Calculated properties

HSE06 run on germanium dichloride (P-3) finished: theoretical least direct gap = 3.61 eV
HSE06 run on SnGeI4 (P2/c) finished: theoretical least direct gap = 1.93 eV, theoretical band gap with spin-orbit coupling = 1.63 eV
r2SCAN run on delafossite RhCuO2 finished: theoretical least direct gap = 1.47 eV
HSE06 run on AuInO2 (P63/mmc) finished: theoretical least direct gap = 2.47 eV
r2SCAN+rVV10 run on antimonyl chloride (P21/m) finished: theoretical least direct gap = 2.58 eV
HSE06 run on K2Ti2O5 (C2/m) finished: theoretical least direct gap = 5.20 eV, density = 2.99 g/cm³, energy above competing phases = -15 meV/atom
HSE06 run on Na2KBAs2 (I4/mmm) finished: theoretical least direct gap = 2.26 eV
HSE06 run on FeTlSe2 (C2/m) finished: theoretical least direct gap = 1.99 eV
HSE06 run on TlSbO2 (P4mm) finished: theoretical least direct gap = 2.76 eV, density = 7.39 g/cm³, energy above competing phases = 104 meV/atom
rev-vdW-DF2 run on SnLa2Br2 (R-3m) finished: theoretical least direct gap = 0.39 eV
HSE06 run on indium(III) telluride (Cc) finished: theoretical least direct gap = 1.21 eV [measured: In2Te3 (F-43m): smallest direct gap = 1.14 eV (298 K)]
HSE06 run on rhombohedral LaOF (R-3m) finished: theoretical least direct gap = 5.85 eV